Computed values

Compound  Space group  System  Functional  Result
(110)-oriented RhAuCuZn surface  No. 216  film thickness 6.4 Å  r²SCAN  avg. NN distance r_NN 2.577 Å; vertical distance between the film's topmost and bottommost nuclei 4.428 Å; shortest nearest-neighbor distance 2.531 Å
(010)-oriented W3Ag surface  No. 71  film thickness 8.8 Å  r²SCAN  avg. NN distance r_NN 2.661 Å; vertical distance between the film's topmost and bottommost nuclei 7.191 Å; shortest nearest-neighbor distance 2.583 Å
(110)-oriented CuAu2Te4 surface  No. 12  film thickness 7.9 Å  GGA-PBEsol  avg. NN distance r_NN 2.575 Å; vertical distance between the film's topmost and bottommost nuclei 7.324 Å; shortest nearest-neighbor distance 2.454 Å
(010)-oriented PbCdSn2Te4 surface  No. 12  film thickness 6.6 Å  r²SCAN  avg. NN distance r_NN 2.892 Å; vertical distance between the film's topmost and bottommost nuclei 4.578 Å; shortest nearest-neighbor distance 2.707 Å
(010)-oriented BiSO3F surface  No. 11  film thickness 3.5 Å  GGA-PBEsol  avg. NN distance r_NN 1.772 Å; vertical distance between the film's topmost and bottommost nuclei 2.404 Å; shortest nearest-neighbor distance 1.491 Å
Cs4RuO4  C2/m  (010) surface, 6.6 Å film  HSE06  avg. NN distance r_NN 2.282 Å; vertical distance between the film's topmost and bottommost nuclei 4.994 Å; shortest nearest-neighbor distance 1.835 Å
LiSrBi  Pnma  (100) surface, 12.1 Å film  HSE06  avg. NN distance r_NN 2.986 Å; vertical distance between the film's topmost and bottommost nuclei 14.24 Å; shortest nearest-neighbor distance 2.733 Å
Pt2Se3Te  Pm  sheet, 2 layers  r²SCAN+D3(BJ)  avg. NN distance r_NN 2.536 Å; thickness between the outermost atoms 8.419 Å; average interlayer spacing 5.483 Å